Calculated properties

| Formula | System | Method | Remark | ¹⁷O QCC (C_Q) [MHz] | Quadrupolar asymmetry parameter η_Q |
|---|---|---|---|---|---|
| amorphous phase of InGaZnO4 (270 K/ps quench) | O atom (bonded to 1 Ga and 2 Zn; 3.68 Å from the defect) at interstitial H (charge -1; as H on metal; nearest metals Ga at 1.7 Å, Zn at 1.8 Å, Zn at 2.6 Å, In at 3.0 Å and Ga at 3.1 Å) | r2SCAN | such values missed their lab check; a learned potential made the glass; usually not the lowest form at this charge; the sign means little, as η is near 1 | 4.73 | 0.96 |